DFT results

| compound | space group | theory | remark | result |
|---|---|---|---|---|
| rhombohedral RuPdF6 | R-3 | r2SCAN meta-GGA | - | formation energy -1.79 eV/atom |
| monoclinic Cd2HgS3 | Cc | r2SCAN and r2SCAN+rVV10 | signs depend on the cell's orientation | electrons' part of the Pockels coefficient (r33) 3.80 pm/V; electrons' part of the Pockels coefficient (r21) 2.68 pm/V; electrons' part of the Pockels coefficient (r62) 2.67 pm/V; electrons' part of the Pockels coefficient (r11) -2.64 pm/V; electrons' part of the Pockels coefficient (r23) -1.92 pm/V; electrons' part of the Pockels coefficient (r51) -1.85 pm/V |